Sc2Se3, sheet, two layers, parallel, Se over Sc; mTASK; VBM depth below vacuum: 6.89 eV
tetragonal Mg4Ta2Pd3Pt3 [P4/mmm, no. 123], 1/1 superlattice; r2SCAN+SOC (remark: doubtful: it includes the strain energy of another functional's geometry); E_f: -0.68 eV per atom
hexagonal dicerium trioxide; TM; magnetic moment per atom: 0.40 μB per atom
orthorhombic Ba2MgCu3Sb2P2 [Pmm2, no. 25], 1/1 superlattice; LDA (remark: doubtful: it includes the strain energy of another functional's geometry); E_f: -0.56 eV per atom